MgCaBa₃ (space group Cmcm), neutral Ca-on-Ba antisite defect (4-fold site), 30-atom host supercell
functional: SOGGA
D(E) averaged from about 0.4 eV below to about 0.4 eV above EF: 1.421 states/eV per atom

Sn₈Co (space group P6̄2m), (101̄0) slab, 20.8 Å slab
functional: PBEsol
E_vac − EF: 4.27 eV

Si₄CGe₃ (space group I4̄2m), (100) slab, 10.5 Å slab
functional: r2SCAN+SOC
electron affinity (EA): 4.69 eV

Al₂ZnTi₃ (space group P4/mmm), Pb dopant on an Al site, substituted fraction x = 1/18
functional: PET-MAD-S 1.6 (machine-learned potential)
substitution energy: 1.27 eV

TlLiCl₄ (space group C2/m)
functional: r2SCAN+D4
calculated direct gap Eg,dir: 2.501 eV

Cu4Zn2Sn2TeS5Se2 (space group P1), middle pair
functional: r2SCAN+D3(BJ)-ATM
pair interaction energy (negative = attractive): 0.021 eV

AuPd₂Sc₃Mg₃ (space group P6̄2m)
functional: PBEsol
mean atomic volume: 19.1 Å³/atom

AuPd₄Ba₂Ge₃ (space group P4̄m2)
functional: r2SCAN+SOC
D(E) averaged from about 0.4 eV below to about 0.4 eV above EF: 0.498 states/eV per atom